AlN, Tc replacing Al (Tc_Al), charge -1, spin 5/2, about C3v symmetry, nucleus: Tc with 4 N at 2.14 to 2.15 Å, part of the defect and with the most spin by DD-PBE0 on HSE06 geometries (remark: not checked against measurements) => quadrupole coupling constant CQ of ⁹⁹Tc 1.95 MHz
amorphous InGaZnO4, In atom (bonded to 6 O; 2.49 Å from the defect) at interstitial H (charge +1; as a hydroxyl; nearest metals Ga at 2.3 Å, In at 2.5 Å, Zn at 2.5 Å, In at 2.8 Å and In at 3.4 Å) by HSE06 on r2SCAN geometries (remark: such values missed their lab check, which had only other elements; a learned potential made the glass; includes a lasting rearrangement of the glass; the sign means little, as η is near 1) => ¹¹⁵In nuclear quadrupole coupling constant (C_Q) 250 MHz
aqueous oxidation of the Si-Si bond of SiH(OSiH3)(SiH3)-SiH3 (a cluster model of silicon's native oxide) by H2SO5, 3 explicit H2O added, c(etchant) = 1 mol/L, etchant parts already associated, alternative path other than the lowest, one-step oxidation by LC-ωPBE-D3(BJ)/SMD//B3LYP-D4 (remark: this method missed its lab check) => Gibbs free energy of activation ΔG‡ at 25 °C for the greatest climb from the reactants or any previously reached minimum 134.7 kJ/mol
Sc(Me-amd)3 adsorbed on Al/Sc-terminated Al3Sc(111) precovered with 10.3 Sc per nm², 2.03 nm² cell, Me-amd: N,N'-dimethylacetamidinate by rev-vdW-DF2 (remark: the surface itself rearranges) => maximum Sc-N bond length within the adsorbate 2.48 angstrom, maximum C-N bond length within the adsorbate 1.51 angstrom, C-C bond length of the adsorbed species 1.53 angstrom, d_C–H of the adsorbed species 1.14 angstrom
H₂O_ads → OH_ads + H_ads on aluminum-terminated Ni₂Al₃(10-11) by r2SCAN+rVV10//rev-vdW-DF2 (remark: not checked against measurements) => reaction energy for separately adsorbed reactants and products -1.59 eV
ZnO (wurtzite), Ca content 41.7% of cation sites, σ = 0, Zn₂₈Ca₂₀O₄₈ SQS (one configuration), lowest path found for P reversal of 48 f.u., no constraint on the path by HSE06 on r2SCAN+rVV10 geometries (remark: not checked against measurements) => ferroelectric switching barrier 24.5 meV per formula unit
In-Ga-O in the amorphous phase (In:Ga at. ratio 2:1), O atom (bonded to 4 In at 2.10 to 2.38 Å), defect-free, melt-quenched sample 7 by LAK on r2SCAN geometries (remark: such values missed their lab check; a learned potential made the glass) => ¹⁷O quadrupolar coupling constant C_Q -2.71 MHz
amorphous InGaZnO_x (In/Ga/Zn molar ratio 10/1/1), O atom (bonded to 3 In and 1 Ga; 2.98 Å from the defect) at interstitial H (charge +1; as a hydroxyl; nearest metals In at 2.4 Å, In at 2.6 Å, In at 2.7 Å, In at 2.8 Å and In at 3.1 Å) by DFT (r2SCAN) (remark: such values missed their lab check; a learned potential made the glass) => ¹⁷O quadrupolar coupling constant C_Q -2.72 MHz, asymmetry parameter η of the electric field gradient tensor 0.76
SiH₃ adsorbed on (112)-oriented, Si-terminated tetragonal WSi₂ after prior adsorption of 14.5 F atoms/nm², surface cell area 1.24 nm² by rev-vdW-DF2 (remark: the surface itself rearranges; the layer rearranges into a higher form than its reference, and a lower one may exist; the layer has a lower arrangement that the search missed; may include a further rebuilding of the surface) => net charge of the adsorbed species by Bader analysis 0.35 e, work function change upon adsorption, ΔΦ -0.25 eV, highest-frequency harmonic mode of the adsorbate 2218 cm⁻¹
the reaction MeCpH* → (MeCp)* + H* on Rh(100), MeCpH: 1-methylcyclopentadiene by rev-vdW-DF2 (remark: not checked against measurements) => reaction energy for separately adsorbed reactants and products -0.74 eV
Al(C₂H₅)₃* on Al-terminated Al₃Ta(110) precovered with 17.2 Al*/nm², surface cell area 1.4 nm² by optB88-vdW//rev-vdW-DF2 (remark: the same calculation in rev-vdW-DF2 missed its lab check on clean surfaces; an adsorbed state may be short-lived; it may split as it lands) => E_ads − E_ads(clean surface), positive if weaker 0.32 eV
monoclinic HfO₂(-111) hydroxylated to 2.3 bridged and 2.3 terminal OH groups/nm², F atom (bonded to Si) of intact adsorbed SiF2, adsorbed at a surface density of 0.76 × 10¹⁴ per cm² by HSE06 ΔSCF on r2SCAN+rVV10 geometries (remark: not checked against measurements) => EB(F 1s) − EB(F 1s, F bonded to Si in SiF₂ gas) -2.06 eV
surface-hydroxylated m-ZrO₂(-111) (4.5 OH_br/nm²), surface O atom (bonded to H and 2 Zr; donating an H bond to Cl; 0.2 Å below the adsorbate-free surface's top heavy atom) beside the adsorbed product of the step O-H* + TaCl5 → O-TaCl4* + HCl, adsorbed at a surface density of 0.75 × 10¹⁴ per cm² by PBEsol ΔSCF on r2SCAN+rVV10 geometries (remark: its lab check passed, but had no case like this; the product may have lower forms) => O 1s binding energy (referenced to the vacuum level of the adsorbate-free surface, calibrated to one measured line) 535.62 eV, EB(O 1s) − EB(substrate O 1s) 0.80 eV
non-crystalline SiO₂ bearing 4.1 surface OH groups per nm², reaction (O)2Si(OEt)2* + H2O → (O)2Si(OH)(OEt)* + EtOH (co-reactant's ligand exchange; following O-H* + Si(OEt)4 → O-Si(OEt)3* + EtOH and then O-H* + O-Si(OEt)3* → (O)2Si(OEt)2* + EtOH; the grafted Si is bonded to two O of the surface), 1.45 nm² supercell by r2SCAN+rVV10 (remark: one patch of a glass that a learned potential made) => ΔE_ZPE for the forward barrier from the adsorbed state -0.09 eV, zero-point energy of the transition state relative to that of the isolated reactants 0.01 eV, ZPE correction to the pre-reaction adsorption energy 0.09 eV, ΔE_ZPE of reaction, separated products minus separated reactants 0.03 eV
monoclinic β-Ga₂O₃ (C2/m) with 1.67% of the Ga atoms replaced by Bi (6.3×10²⁰ cm⁻³), ordered array of neutral impurities, 6 nearest-neighbor O, pure host's r2SCAN lattice, spin-orbit coupling neglected by DFT (r2SCAN) (remark: not checked against measurements) => ratio of doped to pristine conduction band velocity where EF would lie with one electron per dopant, corrected for the array's zone folding 0.96, Bloch spectral weight of the unfolded CB where EF would lie if each dopant donated one electron 92 %, fraction of conduction-band weight on bismuth at the level one electron per dopant would fill to 0.9 %, fraction of the conduction band on the replaced host atom prior to doping, at the filling level for one electron per dopant 0.9 %
aqueous cleavage of the Si-O bond of Si-OH at a corner of the cage Si4O6, whose other corners bear H (a cluster model of SiO2) by water (helped by H3PO4), 3 additional explicit water molecules, 1 M etchant, associative mechanism by ωB97M-V/SMD//B3LYP-D4 (remark: this method missed its lab check; in ωB97M-V/SMD it lies below a neighboring minimum, so is no barrier from that side) => TS3 Gibbs energy vs. free reactants (2 H transfers, 25 °C) 51.4 kJ/mol